Computed values

an interstitial O2 molecule in amorphous In-Ga-Zn oxide (In:Ga:Zn = 4:1:1), mean over sites beside voids by r2SCAN + transition-state theory (remark: a learned potential made the glass; not checked against measurements; it may sooner change its charge at most sites; a lower hop is often missed; one hop doesn't show how mobile it is) → log10 of the per-second rate of O2 relocation over the lowest barrier, 0 charge state, 100 °C -11.3, log10 of the per-second rate of O2 relocation over the lowest barrier, 0 charge state, 250 °C -4.6, log10 of the per-second rate of O2 relocation over the lowest barrier, 0 charge state, 400 °C -0.9
Cl interstitial in amorphous In-Ga-Zn-O (In:Ga:Zn = 1:3:2), mean over sites by r2SCAN + transition-state theory (remark: a learned potential made the glass; not checked against measurements; a lower hop is often missed; one hop doesn't show how mobile it is) → decimal logarithm of the per-second rate for Cl hopping to another site over the lowest barrier, charge -1, at 100 °C -5.1, decimal logarithm of the per-second rate for Cl hopping to another site over the lowest barrier, charge -1, at 250 °C 0.0, decimal logarithm of the per-second rate for Cl hopping to another site over the lowest barrier, charge -1, at 400 °C 2.9